| compound | space group | case | functional | result |
|---|---|---|---|---|
| Zn2GaAs5 | I-42m | no spin | r2SCAN | bulk modulus B_0 68 GPa |
| Ga2 Li1 Sb1 Sn1 | R3m | temperature: 300 | Boltzmann equation in PET-MAD, on a structure that the potential relaxed and DFT didn't | average κ_L at 300 K (MLIP, BTE) 8.83 W/(m K); maximum directional lattice thermal conductivity κ_lat at T = 300 K (BTE with MLIP force constants) 9.56 W/(m K); lowest directional lattice thermal conductivity at 300 K from the Boltzmann transport equation with a machine-learning interatomic potential 7.38 W/(m K); κ_L,max/κ_L,min at 300 K (MLIP, BTE) 1.29; mean phonon thermal conductivity κ_ph at 300 K for isotopically pure material (Boltzmann transport, machine-learned force field) 8.98 W/(m K); mode-averaged relative phonon linewidth ⟨Γ/ω⟩ (MLFF + BTE, 300 K) 1.26 % |